DFT results

crystal & symmetry & system & theory & remark & result \\
\hline
monoclinic CaGe2O5 & - & Fe incorporated on the Ge sublattice (FeGe) (6-fold site), 1/8 substitution & mBEEF & - & net spin moment of the cell 4 μB; largest spin moment on one atom 3.277 μB \\
SnCsSb & P3m1 & Te incorporated on the Sb sublattice (TeSb), 1/9 substitution & r²SCAN+D3(BJ) & doubtful & net spin moment of the cell 0.298 μB; largest spin moment on one atom 0.028 μB \\
NbLa3O7 & C2221 & Sn incorporated on the Nb sublattice (SnNb), 1/4 substitution & DFT-PBEsol & doubtful & net spin moment of the cell 0.243 μB; largest spin moment on one atom 0.030 μB \\
In2Ga2Al3N7 & R3m & neutral In vacancy (site 1 of 2), 42-atom cell & MVS & - & net spin moment of the cell 2.938 μB; largest spin moment on one atom 0.520 μB \\
BiSeBr & - & Sb incorporated on the Se sublattice (SbSe) in a sheet, 1/12 substitution & HISS & - & net spin moment of the cell 1 μB; largest spin moment on one atom 0.312 μB \\
HfS3 & P21/m & Rh incorporated on the Hf sublattice (RhHf), 1/8 substitution & r²SCAN+rVV10 & - & net spin moment of the cell 1 μB; largest spin moment on one atom 0.130 μB \\
Mo2NaRb3O8 & P-3m1 & Ta incorporated on the Mo sublattice (TaMo), 1/6 substitution & WC & - & net spin moment of the cell 1 μB; largest spin moment on one atom 0.385 μB \\
monoclinic NbAlO4 & - & Ta incorporated on the Al sublattice (TaAl), 1/6 substitution & Hartree-Fock & - & net spin moment of the cell 2 μB; largest spin moment on one atom 0.557 μB \\
HgAg2SiS4 & I-42m & Ga incorporated on the Hg sublattice (GaHg), 1/4 substitution & r²SCAN+D3(BJ)-ATM & doubtful & net spin moment of the cell 0.185 μB; largest spin moment on one atom 0.049 μB \\
La2BaS4 & I-42d & Sb incorporated on the S sublattice (SbS), 1/16 substitution & vdW-DF2 & - & net spin moment of the cell 0.991 μB; largest spin moment on one atom 0.200 μB \\
TlRbI2 & R3m & Hg incorporated on the Tl sublattice (HgTl), 1/7 substitution & r²SCAN+rVV10 & - & net spin moment of the cell 1 μB; largest spin moment on one atom 0.441 μB \\
mullite-type Al4Bi2O9 & - & Hg incorporated on the Al sublattice (HgAl) (6-fold site), 1/8 substitution & r²SCAN+D3(BJ) & doubtful & net spin moment of the cell 0.500 μB; largest spin moment on one atom 0.131 μB \\
ZrHfS4 & C2/c & neutral Zr vacancy (VZr), supercell size: 36 atoms & optPBE-vdW & doubtful: the moment doesn't fit the electron count, so bands are partly filled on this k-mesh & net spin moment of the cell 0.629 μB; largest spin moment on one atom 0.172 μB \\
LuLa3O6 & Pm & neutral La vacancy (VLa) (site 2 of 3), supercell size: 30 atoms & DFT-PBEsol & doubtful & net spin moment of the cell 3 μB \\
TiSiC2 & P-4m2 & N incorporated on the C sublattice (NC), 1/16 substitution & N12 & doubtful & net spin moment of the cell 0.247 μB; largest spin moment on one atom 0.030 μB \\
CaF2 & Pnma & neutral F vacancy (VF) (4-fold site), supercell size: 24 atoms & DFT (LDA) & - & net spin moment of the cell 1 μB; largest spin moment on one atom 0.287 μB \\
In2Rb2As2O & C2/m & N incorporated on the O sublattice (NO), 1/4 substitution & DFT (LDA) & - & net spin moment of the cell 0.997 μB; largest spin moment on one atom 0.499 μB \\
Sn5GeSe6 & C2/m & neutral Sn-on-Se antisite defect (SnSe) (site 1 of 2), supercell size: 36 atoms & DFT-r2SCAN & doubtful & net spin moment of the cell 0.359 μB; largest spin moment on one atom 0.048 μB \\
SrLiBO3 & P21/c & Si incorporated on the B sublattice (SiB), 1/4 substitution & vdW-DF-cx & - & net spin moment of the cell 1 μB; largest spin moment on one atom 0.505 μB \\
LuH2O2Cl & Pnma & N incorporated on the O sublattice (NO) (site 2 of 2), 6.25% N doping & DFT-r2SCAN & - & net spin moment of the cell 1 μB \\
ilmenite TiNiO3 & - & Fe incorporated on the Ti sublattice (FeTi), 1/8 substitution & DFT-r2SCAN & not the ground state; doubtful & net spin moment of the cell 20 μB; largest spin moment on one atom 3.629 μB \\
AgRhGeS4 & Imma & neutral Rh vacancy, 28-atom cell & AM05 & doubtful & net spin moment of the cell 0.090 μB; largest spin moment on one atom 0.009 μB \\
AgMgCl3 & P-31m & Cu incorporated on the Mg sublattice (CuMg), 1/6 substitution & DFT (LDA) & - & net spin moment of the cell 1 μB; largest spin moment on one atom 0.427 μB \\
CrRb3H6 & Fm-3m & neutral Cr vacancy (VCr), supercell size: 40 atoms & TASK & - & net spin moment of the cell 10 μB; largest spin moment on one atom 3.102 μB \\